Q: What does rev-vdW-DF2 give for the band of the Si-O stretch of O bonded to Hf and Si (mixed with the antisymmetric Hf-O stretch of O bonded to Hf and Si; Si-O stretch of OH bonded to Si; the lower in wavenumber of 2 such; one mode per cell) at the reacting site after the step O-H* + O-HfI3* → (O)2HfI2* + HI (earlier: HfI4 binds at O-H and loses I as HI) on amorphous SiO2 slab bearing 4.1 OH per square nanometer of surface (cell area 1.5 nm²) (remark: one small patch, and a learned potential made the glass; the product may have lower forms)?
A: The average length of the bonds undergoing the stretching vibration is 1.629 Å.

Q: What does PBEsol give for the band of the N-H stretch of weakly hydrogen-bonded NH bonded to two Si (one mode per cell) at the reacting site before the step N-HfCl3* + N2H4 → N-HfCl2(NHNH2)* + HCl (earlier: HfCl4 binds at N-H and loses Cl as HCl) on β-Si3N4(0001) with 6.0 NH2 and 6.0 NH per nm² (1.5 nm² cell)?
A: The average length of the bonds undergoing the stretching vibration is 1.041 Å.